When titanium on the hafnium site neighboring carbon on the oxygen site (Ti_Hf–C_O) in ordered Hf0.5Zr0.5O2 (Pc, no. 7) (polar orthorhombic phase, Hf and Zr in alternate (001) planes, charge +1, spin 1/2, on the O site with 2 Hf and 1 Zr at a mean 2.11 Å, about C1 symmetry, nucleus: O with 1 Ti at 1.96 Å, 2 Zr at 2.14 to 2.28 Å and 1 Hf at 2.26 Å, 2.65 Å from the atom with the most spin) is calculated with DD-PBE0 on HSE06 geometries (remark: this charge is never the stable one), the isotropic ¹⁷O hyperfine coupling a is -11.0 MHz, the axial ¹⁷O hyperfine coupling b (A∥ = a + 2b) is -4.02 MHz, the quadrupole coupling eQVzz/h of ¹⁷O is -0.90 MHz and the net spin on the atom (in its Voronoi cell) is 0.025 electrons.
We ran r2SCAN on HSE06 geometries on interstitial hydrogen neighboring strontium on the hafnium site (H_i–Sr_Hf) in monoclinic HfO2 (P21/c, no. 14) (charge 0, spin 1/2, about C1 symmetry, nucleus: O with 2 Hf at 2.03 to 2.10 Å, 1 O at 2.08 Å and 1 Sr at 2.36 Å, with the most spin) (remark: this charge is never the stable one; in a test radical the isotropic part was over 25% off the all-electron value) and found that its isotropic ¹⁷O hyperfine coupling a is -83.0 MHz and its axial ¹⁷O hyperfine coupling b (A∥ = a + 2b) is -86.6 MHz.
We ran DD-PBE0 on HSE06 geometries on La on Zr's site next to interstitial H in monoclinic ZrO2 (P21/c) (charge -1, spin 1/2, about C1 symmetry, nucleus: O with 3 Zr at 2.13 to 2.21 Å and 1 La at 2.43 Å, 2.2 Å from the atom with the most spin) (remark: this charge is never the stable one) and found that its isotropic ¹⁷O hyperfine coupling a is -1.47 MHz, its axial ¹⁷O hyperfine coupling b (A∥ = a + 2b) is -3.73 MHz, its quadrupole coupling eQVzz/h of ¹⁷O is 0.98 MHz and its net spin on the atom (in its Voronoi cell) is 0.048 electrons.
We ran PBEsol on HSE06 geometries on F on O's site next to N on O's site in alpha-Al2O3 (R-3c) (charge +1, spin 1/2, about C1 symmetry, nucleus: O with 4 Al at 1.85 to 2.03 Å, 2.72 Å from the atom with the most spin) and found that its isotropic ¹⁷O hyperfine coupling a is -10.0 MHz, its axial ¹⁷O hyperfine coupling b (A∥ = a + 2b) is -8.44 MHz, its quadrupole coupling eQVzz/h of ¹⁷O is 2.20 MHz and its net spin on the atom (in its Voronoi cell) is 0.051 electrons.
We ran HSE06 on zinc on the lanthanum site (Zn_La) in A-type La2O3 (charge -2, spin 1/2, about Cs symmetry, nucleus: O with 5 La at 2.38 to 2.90 Å, 3.13 Å from the atom with the most spin, mean of 3 alike) (remark: this charge is never the stable one) and found that its isotropic ¹⁷O hyperfine coupling a is -22.4 MHz, its axial ¹⁷O hyperfine coupling b (A∥ = a + 2b) is -3.77 MHz, its quadrupole coupling eQVzz/h of ¹⁷O is 1.44 MHz, its field-gradient asymmetry η is 0.05, its net spin on the atom (in its Voronoi cell) is 0.045 electrons and its net s spin on the atom (in its PAW sphere) is 0.003 electrons.
When bismuth on the silicon site (Bi_Si) in alpha-quartz SiO2 (charge 0, spin 1/2, about C1 symmetry, nucleus: O with 1 Si at 1.62 Å and 1 Bi at 2.11 Å, with the most spin) is calculated with DD-PBE0 on HSE06 geometries, the isotropic ¹⁷O hyperfine coupling a is -91.9 MHz, the axial ¹⁷O hyperfine coupling b (A∥ = a + 2b) is -55.7 MHz and the net spin on the atom (in its Voronoi cell) is 0.313 electrons.
When F on O's site next to P on Si's site in HfSiO4 (I41/amd) (charge -1, spin 1/2, about C1 symmetry, nucleus: O with 1 P at 1.70 Å and 2 Hf at 2.11 to 2.16 Å, 1.7 Å from the atom with the most spin) is calculated with HSE06 (remark: this charge is never the stable one), the isotropic ¹⁷O hyperfine coupling a is -74.5 MHz, the axial ¹⁷O hyperfine coupling b (A∥ = a + 2b) is -18.8 MHz, the quadrupole coupling eQVzz/h of ¹⁷O is -3.11 MHz, the field-gradient asymmetry η is 0.83, the net spin on the atom (in its Voronoi cell) is 0.122 electrons and the net s spin on the atom (in its PAW sphere) is 0.008 electrons.